Computed values

We ran r2SCAN ΔSCF on an O atom (neighbours Ga at 1.82 Å (which has 4 O), Zn at 1.99 Å (4 O), Zn at 2.04 Å (5 O), Zn at 2.23 Å (5 O)) in amorphous 2:1:3 indium-gallium-zinc oxide (defect-free, melt-quenched sample 5) (remark: not checked against measurements; a learned potential made the glass) and found that its O 1s binding energy relative to the average for oxygen in the defect-free film is 0.29 eV. We ran PBEsol on rescaled r2SCAN geometries on C bound to the B vacancy in TiB₂ [P6/mmm, No. 191] (C coordination: 3 B, vacancy E_f included, C ref.: CH₄ with H₂ evolved, B ref.: pure element) (remark: not checked against measurements) and found that its solution energy E_sol excluding zero-point energy is 2.65 eV and its heat of solution with the ZPE correction calculated in r2SCAN is 2.11 eV. We ran r2SCAN+rVV10 on the reaction O-SnCl3* + NH3 → O-SnCl2(NH2)* + HCl (co-reactant's ligand exchange; following O-H* + SnCl4 → O-SnCl3* + HCl; the grafted Sn is bonded to one O of the surface) on α-cristobalite SiO2(101) with 4.9 single silanols per nm² (1.63 nm² cell) (remark: this method missed its lab check on barriers; a lower path may exist) and found that its E_act (adsorbed reactants → TS) is 1.40 eV, its transition-state energy relative to the separated reactants is 0.06 eV, its reverse barrier height measured from the adsorbed product state is 0.02 eV and its overall E_a (max. rise from any state to a later state, incl. desorption) is 1.90 eV. We ran HISS + transition-state theory with r2SCAN prefactors on interstitial H in amorphous In-Ga-Zn oxide (In:Ga:Zn = 2:1:1) (171-atom sample no. 3) (remark: a learned potential made the glass; the activation energy is too high, to judge by measurements) and found that its log10 of the defect diffusion coefficient in cm²/s for charge state +1 at 100 °C is -20.4, its log10 of the defect diffusion coefficient in cm²/s for charge state +1 at 200 °C is -16.0, its log10 of the defect diffusion coefficient in cm²/s for charge state +1 at 300 °C is -13.1 and its log10 of the defect diffusion coefficient in cm²/s for charge state +1 at 400 °C is -11.2. We ran r2SCAN+rVV10 on m-phase Hf₀.₅Zr₀.₅O₂ (P21/c) containing zinc at 3.12% and tungsten at 3.12% of all cations (zero pressure, one Hf₁₅Zr₁₅ZnWO₆₄ SQS) and found that its direction-averaged clamped-strain static permittivity is 19.3, its smallest principal value of ε_r^S (static) is 15.9, its middle eigenvalue of the static dielectric tensor at fixed strain is 20.3 and its highest principal component of the static clamped-strain permittivity is 21.8. When interstitial C next to interstitial C in C [Fd-3m] (charge 0, C1 symmetry, further mode above the host's phonon bands: the 8th highest of 8 calculated, largest on a C with 4 C as neighbours) is calculated with r2SCAN (remark: the defect has a further local mode, which wasn't calculated), the harmonic wavenumber is 1377 cm^-1. We ran r2SCAN molecular dynamics on one impact of a neutral 25 eV H atom on bare Ru(0001) (incident along the normal, on a line that passes 0.77 Å from Ru at the top and 1.30 Å from Ru 2.0 Å below the top, slab at 0 K, depths below the host's highest atom, negative above it) (remark: one trajectory, not a mean; leaves out the loss to the electrons, which may be larger) and found that its projectile–nearest-atom separation at 0.1 fs is 2.82 angstrom, its projectile–nearest-atom separation at 1 fs is 2.22 angstrom, its projectile–nearest-atom separation at 1.9 fs is 1.64 angstrom, its projectile–nearest-atom separation at 2.8 fs is 1.13 angstrom, its projectile–nearest-atom separation at 3.8 fs is 1.01 angstrom and its projectile–nearest-atom separation at 4.8 fs is 1.48 angstrom. We ran r2SCAN+rVV10 on the reaction O-H* + GeBr4 → O-GeBr3* + HBr (first ligand exchange) on hydroxylated α-Al2O3(0001), with 15.3 bridging OH per nm² (1.37 nm² cell) and found that its outward dipole moment change Δμ per cell after the reaction step, relative to the surface before it, excluding any gas-phase product is -0.40 e Å. We ran r2SCAN on an In atom (bonded to 5 O; 2.69 Å from the defect) (the lower in coupling of 2 such) at interstitial H (charge +1; as a hydroxyl; nearest metals Zn at 2.4 Å, Zn at 2.5 Å, In at 2.6 Å, In at 2.7 Å and In at 2.7 Å) in non-crystalline In-Zn oxide of metal composition In:Zn = 1:3 (remark: such values missed their lab check, which had only other elements; a learned potential made the glass; the sign means little, as η is near 1) and found that its C_Q(¹¹⁵In) is -180 MHz and its electric-field-gradient (EFG) asymmetry η is 0.96. We ran r2SCAN + Kubo-Greenwood on PBEsol geometries on randomly distributed substitutional Pt on Cu sites in CuAl₂ [I4/mcm, No. 140] (Cu-site fraction 9%, overall site fraction 2.9/100, no phonons, direction-averaged) and found that its residual (zero-temperature) resistivity is 6.1 μΩ-cm and its residual resistivity per unit defect concentration is 2.1 μΩ cm per % of sites. We ran r2SCAN on HSE06 geometries on the Zn_Al–Zn_Al center in AlN (charge +1, spin 3/2, about Cs symmetry, nucleus: Zn with 4 N at 1.93 to 2.17 Å, part of the defect, 2.17 Å from the atom with the most spin, mean of 2 alike) and found that its ⁶⁷Zn quadrupolar coupling constant C_Q is 36.8 MHz and its atomic spin population (Voronoi partitioning) is 0.106 electrons. When the NH₃-assisted reaction of H2O with Si(SiH₃)₂(OH)-H (Si cluster model) that breaks the Si–H bond in aqueous solution (extra explicit waters: 3, etchant: 1 M, mechanism: associative) is calculated with DLPNO-CCSD(T)/CBS//B3LYP-D4 plus ωB97M-V/SMD solvation (remark: this method missed its lab check; the change with temperature is unreliable; rough, as its top isn't a saddle), the log₁₀(k_TST/s⁻¹) per bond (80 °C, [etchant] = 1 M) is -1.9. When the reaction 2 WOCl4(g) → W(s) + WO2Cl2(g) + 3 Cl2(g) is calculated with CCSD(T) with measured sublimation enthalpies, the ΔH_r at 298 K is 6.63 eV. When Si–N scission in SiCN by F⁻(aq) with NH₄⁺(aq) (cluster model: Si(CH₃)₂(NH₂)-NHSiH₃) (3 additional explicit water molecules, 1 M preassociated etchant, associative pathway) is calculated with r2SCAN-D4/SMD//B3LYP-D4 (remark: this method missed its lab check; ωB97M-V's Si-N barriers are far below those from measured etch rates), the Gibbs free energy barrier at 25 °C (largest rise from the reactants or any preceding minimum) is 56.5 kJ mol⁻¹ and the log₁₀(k_TST/s⁻¹) per bond (25 °C, [preassociated etchant] = 1 M) is 2.9. We ran ωB97M-V//ωB97X-D3(BJ) on the gas-phase dissociation La(NH2)(NMe2)2⁻ → La(NH2)(NMe2)⁻ + NMe2 (remark: not checked against measurements) and found that its dissociation energy at 0 K is 3.09 eV. When CH₃C(CH)OH(a) → CH₃C(CH)O(a) + H(a) on RuAl(110)-Al/Ru is calculated with r2SCAN+rVV10//rev-vdW-DF2 (remark: the same calculation in rev-vdW-DF2 missed its lab check; the slab's lower magnetic state isn't used), the forward activation barrier from the adsorbed reactant is 0.62 eV.